{"formula": "KLaS2", "sg": "R-3m", "xc": "r2SCAN+rVV10", "calculated density [g/cc]": 3.51, "ΔE vs. competing phases [meV atom⁻¹]": -108, "cohesive energy (E_coh) [eV/atom]": 5.02}
{"formula": "sodium tantalum nitride Na2Ta5N8", "sg": "No. 13", "xc": "r2SCAN", "calculated density [g/cc]": 10.05, "ΔE vs. competing phases [meV atom⁻¹]": 60, "cohesive energy (E_coh) [eV/atom]": 6.50, "DOS(EF) [per eV per atom]": 0.20}
{"formula": "orthorhombic InS", "xc": "PBEsol", "calculated density [g/cc]": 5.28, "ΔE vs. competing phases [meV atom⁻¹]": -24, "lab value": "density 5.18 g/cm³"}
{"formula": "potassium scandium zirconium selenide K3Sc7Zr3Se15", "sg": "No. 8", "xc": "PBEsol", "calculated density [g/cc]": 4.51, "ΔE vs. competing phases [meV atom⁻¹]": 47, "DOS(EF) [per eV per atom]": 0.30}
{"formula": "Ba6Mg2CrTaMo2O18", "sg": "Immm", "xc": "r2SCAN+U", "calculated density [g/cc]": 6.63, "ΔE vs. competing phases [meV atom⁻¹]": 9}
{"formula": "BaHSi2B2O8F", "sg": "No. 8", "xc": "r2SCAN", "calculated density [g/cc]": 3.82, "ΔE vs. competing phases [meV atom⁻¹]": 60, "cohesive energy (E_coh) [eV/atom]": 6.09}
{"formula": "Ba4PoO6", "sg": "No. 167", "xc": "r2SCAN", "calculated density [g/cc]": 6.69, "cohesive energy (E_coh) [eV/atom]": 4.88}
{"formula": "hafnium tantalum carbide Hf2Ta4C5", "sg": "No. 151", "xc": "r2SCAN", "calculated density [g/cc]": 13.83, "ΔE vs. competing phases [meV atom⁻¹]": 6, "cohesive energy (E_coh) [eV/atom]": 8.37, "DOS(EF) [per eV per atom]": 0.16}
{"formula": "NdTaO4", "sg": "P21/c", "xc": "r2SCAN", "calculated density [g/cc]": 8.13, "ΔE vs. competing phases [meV atom⁻¹]": 14}
{"formula": "Sn4Al7Mg4Na15O30", "sg": "No. 5", "xc": "r2SCAN", "calculated density [g/cc]": 4.21, "ΔE vs. competing phases [meV atom⁻¹]": 37}
{"formula": "manganese aluminum boride Mn2AlB", "sg": "No. 194", "xc": "r2SCAN", "calculated density [g/cc]": 5.05, "ΔE vs. competing phases [meV atom⁻¹]": 203, "cohesive energy (E_coh) [eV/atom]": 4.25, "DOS(EF) [per eV per atom]": 0.37}
{"formula": "indium hafnium oxide In2Hf3O9", "sg": "No. 5", "xc": "r2SCAN", "calculated density [g/cc]": 9.05, "ΔE vs. competing phases [meV atom⁻¹]": 92, "cohesive energy (E_coh) [eV/atom]": 6.55}
{"formula": "silver thallium phosphide Ag2TlP2", "sg": "No. 63", "xc": "r2SCAN", "calculated density [g/cc]": 7.33, "ΔE vs. competing phases [meV atom⁻¹]": 69, "DOS(EF) [per eV per atom]": 0.34}
{"formula": "lead hafnium oxide Pb2HfO4", "sg": "No. 166", "xc": "r2SCAN+U", "calculated density [g/cc]": 9.24, "ΔE vs. competing phases [meV atom⁻¹]": 155}
{"formula": "LaVO4", "sg": "I41/a", "xc": "r2SCAN+rVV10", "calculated density [g/cc]": 5.27, "ΔE vs. competing phases [meV atom⁻¹]": -164, "cohesive energy (E_coh) [eV/atom]": 6.74}
{"formula": "VSbO5", "sg": "No. 92", "xc": "r2SCAN+U", "calculated density [g/cc]": 3.86, "ΔE vs. competing phases [meV atom⁻¹]": -39}